Calculated properties

α-Al2O3(0001) (hydroxylated, bridging OH: 15.3 nm⁻²), band of the O-H stretch of hydrogen-bonded OH bonded to two Al (the 3rd highest in wavenumber of 3 such; one mode per cell) at the reacting site after the step O-H* + MoF6 → O-MoF5* + HF, 1.4 nm² surface cell by DFT-PBEsol (remark: not checked against measurements; the product may have lower forms; rough, from few k-points) → absolute IR intensity A per cell (E ∥ surface, both directions summed) 710 km/mol
Si(100)-(2×1) with the dangling bond of each dimer atom saturated by H, band of the Si-H stretch of SiH bonded to three Si (2 modes per cell) at the reacting site after the step Si-H* + RuCp2 → Si-Ru(C5H5)* + CpH, 1.2 nm² surface cell by DFT-PBEsol (remark: not checked against measurements; the product may have lower forms) → integrated IR absorption intensity per cell, polarised along the surface normal 22 km/mol
amorphous SiO2 with 4.1 Si-CH3 per nm², band of the antisymmetric deformation of CH3 bonded to Si (12 modes per cell), 1.5 nm² surface cell by DFT-PBEsol (remark: not checked against measurements; one small patch, and a learned potential made the glass; rough, from few k-points) → absolute IR intensity A per cell (E ∥ surface, both directions summed) 43 km/mol
bare AlN(10-10), band of the Al-O stretch of O bonded to Al and Mo (mixed with the Mo-O stretch of O bonded to Al and Mo; motion of the slab's own bonds; one mode per cell) at the reacting site after the step MoO2Cl2 → MoO2Cl* + Cl*, 0.9 nm² surface cell by rev-vdW-DF2 (remark: not checked against measurements; the product may have lower forms) → integrated IR absorption intensity per cell, polarised along the surface normal 12 km/mol
uncovered (0001) face of ruthenium, band of the symmetric Ru-F stretch of F bonded to three Ru (one mode per cell) at the reacting site before the step F* + BF2* → BF3 (earlier: BF3 dissociates at its bond to F), 1.0 nm² surface cell by DFT-PBEsol (remark: not checked against measurements) → integrated IR absorption intensity per cell, polarised along the surface normal 4.7 km/mol
hydroxylated (-111) face of monoclinic-phase HfO2 with singly coordinated OH at 2.3 nm⁻² and bridging OH at 2.3 nm⁻², band of the O-H stretch of hydrogen-bonded OH bonded to two Hf (one mode per cell) at the reacting site before the step OH* + CF3COOH → O2CCF3* + H2O, 1.3 nm² surface cell by r²SCAN+rVV10 (remark: not checked against measurements) → integrated IR absorption intensity per cell, polarised along the surface normal 38 km/mol
β-Si3N4(0001) with 6.0 NH2 and 6.0 NH per nm², band of the wag of NH2 bonded to Hf and Si (one mode per cell) at the reacting site after the step N-H* + Hf(NMe2)4 → N-Hf(NMe2)3* + HNMe2, 1.5 nm² cell by r²SCAN+rVV10 (remark: not checked against measurements; the product may have lower forms) → integrated IR absorption intensity per cell, polarised along the surface normal 32 km/mol
Si0.5Ge0.5(100)-(2×1), with one H on each dimer atom, band of the bend of SiH bonded to Ge and two Si (mixed with the bend of SiH bonded to two Ge and Si; 2 modes per cell), 1.2 nm² cell by rev-vdW-DF2 (remark: not checked against measurements; one random arrangement of the alloy) → integrated IR absorption intensity per cell, polarised along the surface normal 0.0 km/mol
uncovered (110) face of molybdenum, band of the umbrella of CH3 bonded to C (one mode per cell) at the reacting site after the step EtSH → SEt* + H* (EtSH dissociates at a bond to H), 1.1 nm² surface cell by rev-vdW-DF2 (remark: not checked against measurements; the product may have lower forms) → integrated IR absorption intensity per cell, polarised along the surface normal 0.0 km/mol